First-principles data

tetragonal HfScSb (space group P4/nmm) by r2SCAN -> shear modulus 41 GPa, Young's modulus 108 GPa
cubic Ca3NF3(110) surface (space group Pm-3m) by r2SCAN+rVV10 -> surface energy 1.0 J/m²
spinel CdHo2S4 by r2SCAN+rVV10 -> formation energy -2.0 eV per atom
tetragonal Cd2Au4Ca (space group I4/mmm) by r2SCAN -> formation energy -0.5 eV per atom
rhombohedral VTiC2 (space group R-3m) by r2SCAN -> mean ε2 of the transitions between bands from 800 to 2500 nm 18.9, mean absorption of a small sphere in water from 700 to 1350 nm 7.3 μm² per μm³, mean absorption of a small sphere in water from 400 to 700 nm 9.5 μm² per μm³
GaTi4C3 MAX phase, spin-orbit: if heavy by r2SCAN -> phonon-limited resistivity at 300 K along the best direction in r2SCAN, with any correction for spin-orbit coupling 13.97 μΩ cm, ratio of the highest to the lowest resistivity by direction in r2SCAN, with any correction for spin-orbit coupling 5.47, phonon-limited resistivity at 77 K by Ziman's formula in r2SCAN, with any correction for spin-orbit coupling 2.35 μΩ cm, rise of the phonon-limited resistivity with temperature at 300 K in r2SCAN, with any correction for spin-orbit coupling 0.420 % per K, Drude lifetime of the electrons at 300 K in r2SCAN, with any correction for spin-orbit coupling 26.1 fs, plasma energy in r2SCAN, with any correction for spin-orbit coupling 3.13 eV
tetragonal Zn2GeS4 (space group I-4), temperature: 300 by Boltzmann equation in r2SCAN -> mean lattice thermal conductivity in r2SCAN at 300 K 11.11 W/(m K), lattice thermal conductivity in its worst direction at 300 K by the Boltzmann equation in r2SCAN 10.23 W/(m K), ratio of the best direction's lattice thermal conductivity to the worst's at 300 K by the Boltzmann equation in r2SCAN 1.13, mean width of the phonons, as a share of their frequency, at 300 K by the Boltzmann equation in r2SCAN 0.95 %, share of the lattice thermal conductivity that is tunnelling between modes at 300 K by the Boltzmann equation in r2SCAN 0.65 %
orthorhombic CuHf2Si4 (space group Cmcm) by phonons alone in r2SCAN, at 300 K -> mean free path of electrons at 300 K 10.2 nm
rhombohedral Hf7Ca2O16 (space group R-3) by DD-r2SCANH with spin-orbit coupling -> excess of the least direct gap over the band gap by DD-r2SCANH 0.03 eV
Ti4CN2 (space group Cmcm) by r2SCAN -> density 5.19 g/cm³, energy above competing phases 94 meV/atom, cohesive energy 6.56 eV/atom, states at Fermi level 0.27 per eV per atom
half-Heusler RhScTe by derived from AMSET without the carriers' screening of phonons (r2SCAN's bands fitted to HSE06's, with spin-orbit coupling), and from the phonons' Boltzmann equation (r2SCAN) -> peak figure of merit with electrons at 600 K for the lattice scaled from 300 K 0.459
orthorhombic TaDyN2 (space group Pnma) by r2SCAN -> bulk modulus 236 GPa
pyrite-type PdAs2 by r2SCAN -> bulk modulus 122 GPa
triclinic AuCdO2 (space group P-1) by r2SCAN -> lattice thermal conductivity along a at 300 K by the Boltzmann equation in r2SCAN 7.79 W/(m K), lattice thermal conductivity along b at 300 K by the Boltzmann equation in r2SCAN 9.31 W/(m K), lattice thermal conductivity along c at 300 K by the Boltzmann equation in r2SCAN 7.33 W/(m K), free path beyond which half of the heat is carried at 300 K by the Boltzmann equation in r2SCAN 44.8 nm, mean lattice thermal conductivity with one isotope of each element at 300 K by the Boltzmann equation in r2SCAN 8.28 W/(m K), share of the heat-carrying phonons' scattering that is by four-phonon collisions at 300 K by the Boltzmann equation in r2SCAN 9.8 %
orthorhombic ZrCuNaSe3 (space group Pnma) by r2SCAN -> density 5.10 g/cm³, energy above competing phases -25 meV/atom, cohesive energy 4.29 eV/atom
orthorhombic ScSeBr (space group Pmmn) by r2SCAN+rVV10 -> magnetic moment 0.0 μB per atom